Computed values

Calculations on an O atom (bonded to 2 Ga and 1 Zn; 3.71 Å from the defect) at an O vacancy (charge 0; the missing O was bonded to 2 Ga and 1 Zn; nearest metals Ga at 1.5 Å, Ga at 1.6 Å, Zn at 3.3 Å, Ga at 3.3 Å and Ga at 3.5 Å) in amorphous Ga-Zn oxide (Ga:Zn = 2:1) with r2SCAN (remark: such values missed their lab check; a learned potential made the glass) yield a C_Q(¹⁷O) of 5.41 MHz and a quadrupole asymmetry parameter η of 0.46.
With HSE06 on r²SCAN geometries, we obtain for an O atom (bonded to 2 In, 1 Ga and 1 Zn; to 2 In and 2 Zn without the defect; 3.14 Å from the defect) at an O vacancy holding two H (charge +2; as one H on metal and a hydroxyl; the missing O was bonded to 2 In and 1 Ga; nearest metals Ga at 1.8 Å, In at 2.3 Å, In at 2.4 Å, Zn at 3.4 Å and Zn at 3.7 Å) in a-InGaZnO (In:Ga:Zn = 5:1:6) (remark: such values missed their lab check; a learned potential made the glass) a C_Q(¹⁷O) of -3.16 MHz.
With r2SCAN, we obtain for an O atom (of a hydroxyl; neighbours Ga at 1.98 Å (which has 4 O), Zn at 2.25 Å (5 O), In at 2.29 Å (6 O); H at 0.975 Å; 0.97 Å from the defect) at interstitial H (charge +1; as a hydroxyl; nearest metals Ga at 2.4 Å, Zn at 2.6 Å, Zn at 2.7 Å, In at 2.7 Å and Ga at 3.0 Å) in a-InGaZnO (In:Ga:Zn = 2:1:3) (remark: such values missed their lab check; a learned potential made the glass) a C_Q(¹⁷O) of -6.22 MHz and a quadrupole asymmetry parameter η of 0.74.
Calculations on an O atom (bonded to 4 In; 2.37 Å from the defect) at an O vacancy holding one H (charge +1; as H on metal; the missing O was bonded to 3 In and 1 Ga; nearest metals In at 2.5 Å, In at 2.5 Å, In at 2.7 Å, Ga at 2.7 Å and In at 3.0 Å) in amorphous indium gallium oxide with an atomic In:Ga ratio of 1:1 with r2SCAN (remark: such values missed their lab check; a learned potential made the glass; includes a lasting rearrangement of the glass) yield a C_Q(¹⁷O) of -2.47 MHz and a quadrupole asymmetry parameter η of 0.41.
Calculations on an O atom (bonded to 3 In and 1 Ga at 1.94 to 2.26 Å) in a-InGaZnO (In:Ga:Zn = 3:1:1) (non-defective cell, melt-quench realization 5) with r²SCAN with semicore states (remark: such values missed their lab check; a learned potential made the glass) yield a C_Q(¹⁷O) of 2.29 MHz.
Calculations on an O atom (bonded to 1 Ga and 2 Zn; 2.54 Å from the defect) at an O vacancy holding one H (charge +1; as H on metal; the missing O was bonded to 2 Ga and 1 Zn; nearest metals Ga at 1.8 Å, Ga at 1.8 Å, Zn at 2.6 Å, Zn at 3.2 Å and Ga at 3.4 Å) in a-InGaZnO (In:Ga:Zn = 1:3:6) with HSE06 on r²SCAN geometries (remark: such values missed their lab check; a learned potential made the glass) yield a C_Q(¹⁷O) of 4.38 MHz.
Calculations on an O atom (bonded to 3 Ga; 2.71 Å from the defect) at an O vacancy holding one H (charge +1; as H on metal; the missing O was bonded to 2 In and 2 Ga; nearest metals Ga at 1.9 Å, In at 2.1 Å, In at 2.3 Å, Ga at 2.5 Å and Ga at 3.7 Å) in amorphous indium gallium oxide with an atomic In:Ga ratio of 1:2 with HSE06 on r²SCAN geometries (remark: such values missed their lab check; a learned potential made the glass; the structure isn't a minimum in HSE06) yield a C_Q(¹⁷O) of 5.15 MHz.
With HSE06 on r²SCAN geometries, we obtain for an O atom (bonded to 1 In, 1 Ga and 1 Zn; to 2 In, 1 Ga and 1 Zn without the defect; 2.38 Å from the defect) at an O vacancy holding one H (charge +1; as H on metal; the missing O was bonded to 2 In and 1 Zn; nearest metals In at 2.1 Å, Zn at 2.5 Å, Zn at 2.6 Å, In at 2.7 Å and Zn at 3.2 Å) in amorphous In-Ga-Zn oxide (In:Ga:Zn = 2:1:2) (remark: such values missed their lab check; a learned potential made the glass) a C_Q(¹⁷O) of 4.63 MHz.
With HSE06 on r²SCAN geometries, we obtain for an O atom (bonded to 1 Ga and 3 Zn; 3.70 Å from the defect) at interstitial H (charge -1; as a hydroxyl; nearest metals Ga at 2.5 Å, Zn at 2.6 Å, Zn at 2.7 Å, Zn at 2.8 Å and Ga at 2.8 Å) in amorphous Ga-Zn oxide (Ga:Zn = 1:2) (remark: such values missed their lab check; a learned potential made the glass; metals trap two of the electrons, and in HSE06 such forms are almost never as stable as charge +1) a C_Q(¹⁷O) of -2.83 MHz.
With LAK on r²SCAN geometries, we obtain for an O atom (bonded to 1 Ga and 2 Zn at 1.79 to 1.97 Å) in a-InGaZnO (In:Ga:Zn = 2:3:1) (non-defective cell, melt-quench realization 4) (remark: such values missed their lab check; a learned potential made the glass) a C_Q(¹⁷O) of 5.07 MHz.
Calculations on an O atom (bonded to 4 In; 3.25 Å from the defect) at two interstitial H from a split H2 (charge 0; as one H on metal and a hydroxyl; the metals nearest to either H are In at 1.9 Å, In at 2.1 Å, In at 2.6 Å, In at 2.6 Å and In at 3.1 Å) in amorphous In2O3 with r2SCAN (remark: such values missed their lab check; a learned potential made the glass; includes a lasting rearrangement of the glass) yield a C_Q(¹⁷O) of -2.15 MHz and a quadrupole asymmetry parameter η of 0.45.
Calculations on an O atom (bonded to 2 In and 1 Ga; 3.15 Å from the defect) at an O vacancy (charge 0; the missing O was bonded to 3 In and 1 Ga; nearest metals In at 1.9 Å, In at 2.1 Å, In at 2.4 Å, Ga at 2.4 Å and Ga at 3.7 Å) in a-InGaZnO (In:Ga:Zn = 3:2:1) with r2SCAN (remark: such values missed their lab check; a learned potential made the glass; it may ionize in a larger cell) yield a C_Q(¹⁷O) of 4.99 MHz and a quadrupole asymmetry parameter η of 0.60.